Simulation summary

Compound  Space group  Theory  Calculated bandgap energy [eV]
C18H16O4S2  P2_1/c, #14  DFT-LDA  2.56